{"formula": "BaHf₂O₆Sr", "sg": "No. 123", "case": "P4/mmm chemical order, 33% hetero-pairs", "xc": "PBE", "calculated band gap [eV]": 3.70}
{"formula": "AuPtSn₈", "sg": "No. 21", "xc": "PBE", "formation energy [eV per atom]": -0.17}
{"formula": "GaInPSb", "sg": "No. 25", "xc": "PBE+D3(BJ)", "K_0 [GPa]": 57}
{"formula": "zinc silicon nitride", "sg": "No. 156", "xc": "PBEsol", "remark": "doubtful", "total (electronic + ionic) dielectric constant": 10.6}
{"formula": "indium orthotantalate", "sg": "No. 115", "xc": "PBE", "mass density [g/cm³]": 8.583, "mean distance to the closest neighbouring atom [Å]": 2.040, "lattice parameter a [Å]": 3.543, "c-axis lattice parameter [Å]": 5.544, "average In-site bond length (4 nearest neighbors) [Å]": 2.111}
{"formula": "ordered W₀.₅Mo₀.₅S₂", "case": "two-dimensional structure", "xc": "PBEsol", "lattice parameter a [Å]": 3.144, "b [Å]": 5.445, "mean distance to the closest neighbouring atom [Å]": 2.394, "z_max − z_min of the atomic positions [Å]": 3.126, "shortest S nearest-neighbour distance [Å]": 2.392, "longest S–neighbour distance in the first coordination sphere [Å]": 2.398}
{"formula": "ordered Ge₀.₅Si₀.₅S₂", "sg": "No. 82", "xc": "PBE", "lattice parameter a [Å]": 5.717, "c-axis lattice parameter [Å]": 8.904, "mass density [g/cm³]": 2.613, "mean distance to the closest neighbouring atom [Å]": 2.170, "shortest Si nearest-neighbour distance [Å]": 2.151, "longest Si–neighbour distance in the first coordination sphere [Å]": 2.151}
{"formula": "carbon", "case": "two-dimensional structure, uniaxial strain of +1% in the sheet plane, transverse to the shortest primitive vector", "xc": "CHGNet 0.3.0 (machine-learned potential)", "frequency of the lowest Γ-point optical mode (negative values denote imaginary frequencies) [cm-1]": 460.1}
{"formula": "N₂NbRu", "sg": "No. 166", "xc": "MACE-MPA-0 (machine-learned potential)", "K_0 [GPa]": 274}
{"formula": "HfSe₈Ti₂Zr", "sg": "No. 156", "case": "(0001) biaxial strain, ε = -1%", "xc": "rev-vdW-DF2", "average volume per atom [Å³ per atom]": 22.8}
{"formula": "La2PtAlSn2", "sg": "Imm2", "case": "+2.4% biaxial strain in the (001) plane", "xc": "r2SCAN", "calculated band gap [eV]": 0.00}
{"formula": "Hf₂O₈SiSn", "sg": "No. 119", "xc": "MACE-MPA-0+D3(BJ) (machine-learned potential)", "average volume per atom [Å³ per atom]": 12.1}
{"formula": "Cd₂MgS₄Zn", "sg": "No. 156", "case": "uniaxially strained by -1.2% along [11-20]", "xc": "PBEsol", "lattice parameter a [Å]": 4.004, "c-axis lattice parameter [Å]": 13.20, "mass density [g/cm³]": 4.048, "mean distance to the closest neighbouring atom [Å]": 2.417, "shortest Mg nearest-neighbour distance [Å]": 2.437, "longest Mg–neighbour distance in the first coordination sphere [Å]": 2.441}
{"formula": "AlNbO4", "sg": "I-4m2", "xc": "PBE", "calculated minimum direct band gap [eV]": 1.914}
{"formula": "cristobalite-type BAsO4", "sg": "I-4", "case": "+1.5% biaxial strain in the (110) plane", "xc": "GW (G0W0@PBEsol)", "calculated minimum direct band gap [eV]": 7.815}
{"formula": "GeO₆SrTi₂", "sg": "No. 123", "xc": "MACE-MPA-0 (machine-learned potential)", "average volume per atom [Å³ per atom]": 12.1}
{"formula": "ordered AlP₀.₅Sb₀.₅", "sg": "No. 160", "xc": "PBEsol", "K_0 [GPa]": 66}
{"formula": "15R-carborundum", "case": "(0001) biaxial strain, ε = -0.5%", "experiment": "unstrained SiC (4H, P63mc): hole mass 1 m_e (300 K)", "xc": "AM05", "direction-averaged hole mass m_h (harmonic mean) [mₑ]": 0.727}
{"formula": "TaNbC2", "sg": "P-6m2", "case": "-1.6% biaxial strain in the (0001) plane", "xc": "LDA", "remark": "without LO-TO splitting", "maximum zone-center phonon frequency (no LO-TO splitting) [cm-1]": 722}
{"formula": "GaSe", "case": "sheet, +0.5% uniaxial strain along a shortest lattice vector", "xc": "r2SCAN", "E_strained − E_unstrained [meV/atom]": 0.109, "uniaxial membrane stress (negative in compression) [N/m]": 0.388}
{"formula": "delta2-molybdenum mononitride", "case": "uniaxially strained by +2% along [11-20]", "xc": "PBEsol", "electronic density of states near the Fermi level (within about 0.2 eV) [states/eV per atom]": 0.468, "mean carrier speed at the Fermi energy [10⁵ m/s]": 6.876, "E_strained − E_unstrained [meV/atom]": 5.634, "uniaxial stress (+ tensile, − compressive) [GPa]": 9.612}
{"formula": "MgMnO2", "sg": "Cm", "case": "on the lattice of MgCoO2", "xc": "PBE", "maximum spin magnetic moment on a single atom [Bohr magnetons]": 4.162}
{"formula": "protactinium(IV) chloride", "sg": "No. 141", "xc": "PBEsol", "maximum spin magnetic moment on a single atom [Bohr magnetons]": 0.880}
{"formula": "Al₂GeO₇Si", "sg": "No. 8", "case": "(001) biaxial strain, ε = +0.5%", "xc": "PBE", "lattice parameter a [Å]": 6.463, "b [Å]": 7.929, "c-axis lattice parameter [Å]": 4.955, "mass density [g/cm³]": 3.712, "mean distance to the closest neighbouring atom [Å]": 1.714, "shortest Si nearest-neighbour distance [Å]": 1.599}